## SnAs₂P₂I₂ (R3m)
PBE+D3(BJ) results
atomic volume: 25 A^3/atom

## TiO₂-II
PBEsol results
remark: doubtful
me*: 1.95 m0
lab value: TiO2 (anatase, I41/amd): electron mass = 1 m_e (smallest effective mass, slightly oxygen-deficient)

## MoTa₃Co₈ (P3m1)
MACE-MPA-0 (machine-learned potential) results
remark: without LO-TO splitting
highest-frequency Γ mode without LO–TO splitting: 321 1/cm

## CaCNAs (R3m)
MACE-MPA-0 (machine-learned potential) results
atomic volume: 21 A^3/atom

## Co₂Ni₅ (Immm), uniaxial [100] strain of +1%
PBEsol results
maximum first-shell bond length around nickel: 2.465 angstrom
mean ε_trans: -0.291 %

## Cd₂SSe (P4̄m2)
PET-OMat-S (machine-learned potential) results
atomic volume: 28 A^3/atom

## CoTi2 (Fm-3m)
PBE results
formation energy per atom: 0.0 eV per atom

## Pb₃SnS₄ (P4/mmm), (110) plane strained biaxially by +0.8%
LAK results
atomic volume: 28 A^3/atom